Calculated properties

r²SCAN shifted to the HSE06 gap run on rhombohedral Na2SrPbF6 in R3, #146 finished: onset of direct absorption at 1 per μm = 6.19 eV, calculated onset above band gap = 0.03 eV, onset of direct absorption at 10 per μm = 6.58 eV, direct absorption at 589 nm = 0.00 per μm, efficiency of an ideal solar cell 0.5 μm thick by direct absorption = 0.0 %
r²SCAN shifted to the HSE06 gap run on Cd3O2F2 in P21/c finished: calculated onset above band gap = 0.20 eV, onset of direct absorption at 10 per μm = 3.57 eV, direct absorption at 589 nm = 0.00 per μm, efficiency of an ideal solar cell 0.5 μm thick by direct absorption = 9.3 %
r2SCAN run on CsLiNbF6 in P312 finished: nearest neighbours (Nb–F) = 1.99 Å, nearest neighbours (Li–F) = 2.03 Å, nearest neighbours (Cs–F) = 3.00 Å
r2SCAN run on monoclinic Na2ZrF6 in P21/c, #14 finished: mean Bader basin volume (Na) = 8.1 Å³, mean Bader basin volume (Zr) = 9.8 Å³, mean Bader basin volume (F) = 15.3 Å³